According to r2SCAN on HSE06 geometries, the Be_Si-Mg_Si associate in 4H-SiC (4H polytype, charge -1, spin 1/2, on the hexagonal site of Si and the hexagonal site of Si, about C1 symmetry, nucleus: C with 3 Si at 1.83 to 1.85 Å and 1 Mg at 2.12 Å, 3.38 Å from the atom with the most spin) (remark: may be spin-contaminated; in a test radical the isotropic part was over 25% off the all-electron value) has an isotropic ¹³C hyperfine coupling constant of 25.0 MHz and an anisotropic ¹³C HFC A_aniso (A∥ = A_iso + 2A_aniso) of 13.2 MHz. At the r2SCAN on HSE06 geometries level, Mg on C's site next to N on C's site in C [Fd-3m] (charge +1, spin 1, about C3v symmetry, nucleus: C with 4 C at 1.52 to 1.55 Å, 2.31 Å from the atom with the most spin, mean of 3 alike) (remark: in a test radical the isotropic part was over 25% off the all-electron value) shows an isotropic ¹³C hyperfine coupling constant of 13.7 MHz and an anisotropic ¹³C HFC A_aniso (A∥ = A_iso + 2A_aniso) of 2.62 MHz.